{"formula": "AlAu₂Ta", "sg": "P6₃/mmc", "xc": "PET-OMat-S (machine-learned potential)", "C11 [GPa]": 166.9, "C12 [GPa]": 171.8, "C13 [GPa]": 127.0, "C33 [GPa]": 213.7, "C44 [GPa]": 36.69}
{"formula": "TiGe₃C₄", "sg": "P3m1", "xc": "PET-MAD-S 1.6 (machine-learned potential)", "atomic volume [A^3/atom]": 12.3}